Compound & System & Functional & Remark & Electronic adsorption energy ΔE$_{ads}$, exothermic negative [eV] \\
\hline
HCOOH adsorbed on bare α-quartz SiO2(0001), closed by siloxane bridges & coverage 0.70 per nm², intact & r2SCAN+rVV10 & not checked against measurements & -0.36 \\